Task: estimate the DFT (r2SCAN) result for a (110)-oriented HfTaAg surface [P4/nmm, no. 129] (14.4 Å film).
Answer: density of states within about 0.2 eV of the Fermi level 0.838 states/eV per atom